In2VAsSe6 (P21/m) by r2SCAN+rVV10 (remark: the magnetic order is undecided) → highest magnetic moment on any atom 1.85 μB, μ_0M_s 0.09 T, absolute spin polarisation at the Fermi level 64 %, lowest energy among non-FM spin configurations, referenced to FM 0.0 meV per magnetic atom
RbBa5Fe5WO16 (P63mc) by r²SCAN → highest magnetic moment on any atom 3.76 μB, μ_0M_s 0.00 T, lowest energy among non-FM spin configurations, referenced to FM -382.9 meV per magnetic atom
MnHfTi3N4 (P4/nmm) by r²SCAN → highest magnetic moment on any atom 2.89 μB, μ_0M_s 0.00 T, absolute spin polarisation at the Fermi level 0.00 %, lowest energy among non-FM spin configurations, referenced to FM -47.4 meV per magnetic atom
Hf4CrFeAl6 (P-3m1) by r²SCAN → highest magnetic moment on any atom 2.80 μB, μ_0M_s 0.05 T, absolute spin polarisation at the Fermi level 31 %, lowest energy among non-FM spin configurations, referenced to FM -80 meV per magnetic atom
La3Y2Si5 (Cmcm) by r²SCAN (remark: the magnetic order is undecided) → highest magnetic moment on any atom 0.18 μB, μ_0M_s 0.00 T, absolute spin polarisation at the Fermi level 0.00 %, lowest energy among non-FM spin configurations, referenced to FM -2 meV per magnetic atom
FeGa (P4/mmm) by r²SCAN → highest magnetic moment on any atom 2.60 μB, μ_0M_s 0.00 T, absolute spin polarisation at the Fermi level 0.00 %, lowest energy among non-FM spin configurations, referenced to FM -158.4 meV per magnetic atom
trititanium pentaoxide (Ti3O5) (P-1) by r2SCAN+U (remark: the magnetic order is undecided) → highest magnetic moment on any atom 0.66 μB, μ_0M_s 0.13 T, lowest energy among non-FM spin configurations, referenced to FM -9.3 meV per magnetic atom
Bi2CrSbS6 (P21/m) by r2SCAN+rVV10 (remark: the magnetic order is undecided) → highest magnetic moment on any atom 2.78 μB, μ_0M_s 0.15 T, lowest energy among non-FM spin configurations, referenced to FM 0.0 meV per magnetic atom
Mn2Sc2S5 (Cm) by r2SCAN+rVV10 → highest magnetic moment on any atom 4.22 μB, μ_0M_s 0.00 T, lowest energy among non-FM spin configurations, referenced to FM -148 meV per magnetic atom
MnFeO2(OH) (Pbca) by r2SCAN+U+rVV10 → highest magnetic moment on any atom 4.13 μB, μ_0M_s 0.00 T, lowest energy among non-FM spin configurations, referenced to FM -95 meV per magnetic atom
FeScGaIrO6 (P3m1) by r²SCAN → highest magnetic moment on any atom 3.59 μB, μ_0M_s 0.00 T, lowest energy among non-FM spin configurations, referenced to FM -270.5 meV per magnetic atom
CoTi2Te5 (P-31m) by r2SCAN+rVV10 (remark: the magnetic order is undecided) → highest magnetic moment on any atom 1.75 μB, μ_0M_s 0.02 T, absolute spin polarisation at the Fermi level 18 %, lowest energy among non-FM spin configurations, referenced to FM -23 meV per magnetic atom